{"formula": "BaAu3Si2", "sg": "C2/m", "xc": "r2SCAN meta-GGA", "mean Bader charge on barium atoms [e]": 1.40, "mean Bader charge on gold atoms [e]": -0.97, "mean Bader charge on silicon atoms [e]": 0.76}
{"formula": "SnIn2MgBr6", "sg": "#146", "xc": "r²SCAN+rVV10 shifted to the HSE06 gap", "static refractive index n(0)": 2.19, "electronic part of the relative permittivity (εel)": 4.82, "refractive index at a wavelength of 589 nm": 2.32, "birefringence in the long-wavelength limit": 0.062, "birefringence Δn at 589 nm": 0.070, "Vd": 12}
{"formula": "Ba6AsTe2At3", "sg": "#12", "xc": "r²SCAN+rVV10", "DOS at EF [per eV per atom]": 0.44}
{"formula": "Pt4Sr2GeSb3", "sg": "#115", "xc": "r2SCAN meta-GGA", "imaginary part of the interband dielectric function at 3 eV": 6.5, "imaginary part of the interband dielectric function at 5 eV": 7.3}
{"formula": "Bi2SrBa2", "sg": "#72", "xc": "r²SCAN+rVV10", "nearest-neighbour Sr–Bi distance [angstrom]": 3.32, "nearest-neighbour Ba–Bi distance [angstrom]": 3.49}
{"formula": "MoPaBi2O8", "sg": "#65", "xc": "HSE06 hybrid DFT", "theoretical electronic band gap [eV]": 1.86}
{"formula": "Au2Ti8C3N3", "sg": "#164", "xc": "r2SCAN meta-GGA", "electron occupation of the 3d subshell per titanium atom": 2.7, "mean energy of the filled titanium 3d states measured from the Fermi level [eV]": -3.02, "electron occupation of the 5d subshell per gold atom": 9.6, "mean energy of the filled gold 5d states measured from the Fermi level [eV]": -4.80, "electron occupation of the 2p subshell per carbon atom": 3.4, "mean energy of the filled carbon 2p states measured from the Fermi level [eV]": -3.35}
{"formula": "SnLa6Sb", "sg": "#123", "case": "121Sb Mössbauer parameters", "xc": "r2SCAN meta-GGA", "Sb Mössbauer shift δ (w.r.t. InSb) [mm/s]": 1.55, "Sb quadrupole coupling constant [mm/s]": 0.32, "principal EFG component Vzz at the Sb site [×10²¹ V/m²]": -0.74, "(Vxx − Vyy)/Vzz at the Sb site": 0.00}
{"formula": "PaSc2Tl2Se6", "sg": "#12", "xc": "r²SCAN+rVV10", "principal EFG component Vzz at the Tl site [×10²¹ V/m²]": -7.64, "(Vxx − Vyy)/Vzz at the Tl site": 0.08, "principal EFG component Vzz at the Sc site [×10²¹ V/m²]": 0.26, "(Vxx − Vyy)/Vzz at the Sc site": 0.28, "absolute value of the nuclear quadrupole coupling constant of scandium [MHz]": 1.38, "highest NQR transition frequency for Sc [MHz]": 0.293}
{"formula": "Y3O3Se", "sg": "#148", "xc": "r2SCAN meta-GGA", "volume per atom [Å³ per atom]": 18.1}
{"formula": "Ga2Cu3Ba", "sg": "#63", "xc": "r2SCAN meta-GGA", "volume per atom [Å³ per atom]": 18.4}
{"formula": "BaTeO4", "sg": "I41/a", "xc": "r²SCAN shifted to the HSE06 gap", "static refractive index n(0)": 1.81, "electronic part of the relative permittivity (εel)": 3.27, "refractive index at a wavelength of 589 nm": 1.84, "birefringence in the long-wavelength limit": 0.013, "birefringence Δn at 589 nm": 0.013, "Vd": 36}
{"formula": "C5H7N3OS", "sg": "P-1", "xc": "r²SCAN + spin-orbit coupling", "energy separation of the spin-split valence bands [meV]": 0.00, "VB spin-splitting coefficient α [eV Å]": 0.00, "SOC-induced conduction-band spin splitting [meV]": 0.00, "conduction-band spin-splitting coefficient α [eV Å]": 0.00}
{"formula": "VMgKCl6", "sg": "#15", "xc": "r²SCAN+U+rVV10", "E above hull [meV atom⁻¹]": 8, "volumetric mass density [g/cm^3]": 2.31}
{"formula": "Pt6Ni2Nb", "sg": "#12", "xc": "r2SCAN meta-GGA", "nearest-neighbour Nb–Pt distance [angstrom]": 2.65, "nearest-neighbour Ni–Pt distance [angstrom]": 2.66, "nearest-neighbour spacing d(Pt–Pt) [angstrom]": 2.66}
{"formula": "Mg3FeO4", "sg": "Fmmm", "xc": "r2SCAN meta-GGA", "Néel temperature TN [K]": 152, "mean-field ordering temperature [K]": 282, "ΘCW [K]": -270, "magnon bandwidth W [meV]": 38, "spin-wave velocity vsw (maximum) [km s⁻¹]": 17, "minimum magnon velocity v_min [km s⁻¹]": 2.3}
{"formula": "Hf4Ni3As8", "sg": "P-4m2", "xc": "r2SCAN meta-GGA", "ε′(633 nm)": -2.6, "imaginary permittivity ε″ at 633 nm": 21}
{"formula": "Fe3P6O20", "sg": "C2221", "xc": "HSE06 hybrid DFT", "maximum absolute local magnetic moment on Fe (atomic-sphere integration) [μ_B]": 4.13, "maximum absolute local magnetic moment on O (atomic-sphere integration) [μ_B]": 0.12}
{"formula": "KRbCO3", "sg": "#15", "xc": "r²SCAN + spin-orbit coupling", "energy separation of the spin-split valence bands [meV]": 0.00, "VB spin-splitting coefficient α [eV Å]": 0.00, "SOC-induced conduction-band spin splitting [meV]": 0.00, "conduction-band spin-splitting coefficient α [eV Å]": 0.00}
{"formula": "RbCuCoSe3", "sg": "P21/m", "xc": "r2SCAN meta-GGA", "DOS at EF [per eV per atom]": 0.50}
{"formula": "HgCd4Te5", "sg": "R3m", "xc": "r²SCAN+rVV10", "electron occupation of the 5p subshell per tellurium atom": 5.0, "tellurium 5p band centre (filled states only, valence band top at zero) [eV]": -2.15}
{"formula": "C17H14Cu2I2NP", "sg": "#2", "xc": "r²SCAN+rVV10", "stiffness matrix element C45 [GPa]": 0.8, "stiffness matrix element C46 [GPa]": -0.2, "stiffness matrix element C56 [GPa]": -0.1}
{"formula": "Al3NiCa2", "sg": "#166", "xc": "r2SCAN meta-GGA", "imaginary part of the interband dielectric function at 0.5 eV": 56, "imaginary part of the interband dielectric function at 0.75 eV": 33, "imaginary part of the interband dielectric function at 1 eV": 38, "imaginary part of the interband dielectric function at 1.25 eV": 25, "imaginary part of the interband dielectric function at 1.5 eV": 22, "imaginary part of the interband dielectric function at 2 eV": 17}
{"formula": "Cs2LiLaI6", "sg": "P-3m1", "xc": "r²SCAN+rVV10", "iodine 5p band centre (filled states only, valence band top at zero) [eV]": -1.22}